Calculated properties

Cd2HgZn3Se6 (Cm), neutral Hg-on-Cd antisite (site 1 of 2), 36-atom cell, from the pure elements by rMS-RPBEl (remark: doubtful: it includes the strain energy of another functional's geometry) => defect formation enthalpy ΔH_f 0.82 eV
SnNbVS6 (P3m1), P_S (site 5 of 6), P doping level: 16.7% by GAM => DOS near E_F (about ±0.4 eV) 0.387 states/eV per atom, near-E_F spin polarization 60.36 %, total spin magnetic moment of the cell 1.027 Bohr magnetons, maximum local spin moment 1.465 Bohr magnetons
Cu2CdGeTe4 (I-42m), Bi substituting for Te, 5% Bi by HSE06 => computed width of the largest electronic gap close to E_F 0.420 eV, computed E_gap (HOMO-LUMO) 0.000 eV
GaAl3As4 (P3m1), Sn_Ga (site 2 of 2), Sn doping level: 25% by mBEEF (remark: doubtful: the moment doesn't fit the electron count, so bands are partly filled on this k-mesh) => total spin magnetic moment of the cell 0.714 Bohr magnetons, maximum local spin moment 0.134 Bohr magnetons